Simulation summary

CO2 (carbon dioxide) (No. 136) | HSE06+D3 | computed direct band gap: 8.735 eV
MgCu3 (Pmmn) | PET-MAD-S 1.6 (machine-learned potential) | frequency of the lowest Γ-point optical mode (negative values denote imaginary frequencies): 99.84 1/cm